r2SCAN+D3(BJ) run on NbSn2S6 (space group R-3), neutral Li interstitial, 36-atom cell finished: largest atomic shift in the host crystal = 0.280 Å
DFT-r2SCAN run on Ge5Si7 (space group P2), neutral Ge interstitial, 48-atom cell finished: largest atomic shift in the host crystal = 0.154 Å
r2SCAN+rVV10 run on monoclinic BiSn2Sb3Te8 (space group Cm), neutral native Te interstitial, 42 atoms per supercell finished: largest atomic shift in the host crystal = 1.004 Å
DFT-r2SCAN run on monoclinic Pb7SSe4Te2 (space group C2/m), neutral Li in an interstitial position, 42 atoms per supercell finished: largest atomic shift in the host crystal = 0.355 Å
DFT-r2SCAN run on ferroelectric NbLiO3, neutral F in an interstitial position, 40 atoms per supercell finished: largest atomic shift in the host crystal = 2.563 Å
DFT-r2SCAN run on Au4Al3 (space group I4/mmm), neutral H interstitial, 35-atom cell finished: largest atomic shift in the host crystal = 0.342 Å
DFT-r2SCAN run on monoclinic Pd2Pt6La2P (space group Cm), neutral native La interstitial, 33 atoms per supercell finished: largest atomic shift in the host crystal = 2.691 Å
DFT-r2SCAN run on rhombohedral NbTi3ZrN5 (space group R3m), neutral Nb antisite on the Zr site, 40 atoms per supercell (remark: doubtful: the cells may differ in a second way, such as a distortion that only some of them made, so their differences needn't come from the stated change) finished: largest atomic shift in the host crystal = 0.119 Å